Calculated properties

Crystal & Space group & System & Method & Remark & Result \\
\hline
VSi$_{2}$ & P6$_{2}$22, #180 & free-standing 0.21 nm thick (0001) film, 1 atomic layer, 300 K, current along [11-20] & RPBE on rescaled r2SCAN geometries & not checked against measurements & fraction of bulk conductivity at the same constant scattering time 11.2 \\
the aqueous cleavage of the Ga-O bond of Ga(OH)F(H2O)-OGa(OH)2(H2O) (a cluster model of Ga2O3) by HF with H3O⁺ & - & 3 further explicit waters, etchant at 1 mol/L, its parts already together, a path on which the metal first binds the new group & LC-ωPBE-D3(BJ)/SMD//B3LYP-D4 & this method missed its lab check; includes the metal's uptake of water; the metal may hold too few waters; forms with a further bridge, which can be much lower, were left out & relative Gibbs energy of the pre-reactive complex (25 °C, separated reactants as zero) -44.8 kJ mol⁻¹; first transition-state free energy referenced to the reactants at infinite separation (gallium–fluorine bond formation, 25 °C) -35.9 kJ mol⁻¹; Gibbs free energy of the first intermediate (bond intact, new non-water ligand on the metal) relative to the separated reactants at 25 °C -60.4 kJ mol⁻¹; relative free energy of the second transition structure (H transfer) at 25 °C, with the sum of the isolated reactants set to zero -28.7 kJ mol⁻¹; Gibbs free energy of the second intermediate (bond intact, new non-water ligand on the metal) relative to the separated reactants at 25 °C -28.0 kJ mol⁻¹; ΔG(separated reactants → Ga-O cleavage TS3) at 25 °C -31.8 kJ mol⁻¹ \\